A substitutional gold dopant in diamond cubic Si (space group Fd-3m, #227) (charge 0, spin 1/2, about C1 symmetry, nucleus: Si with 3 Si at 2.33 to 2.38 Å and 1 Au at 2.44 Å, 3.97 Å from the atom with the most spin) was studied in HSE06 (remark: not the lowest state that a search found; the ground state is unsure; the isotropic part lacks core polarization), where its isotropic part of the ²⁹Si hyperfine tensor equals -75.2 MHz and its anisotropic ²⁹Si hyperfine constant b (A∥ = a + 2b) equals -21.7 MHz.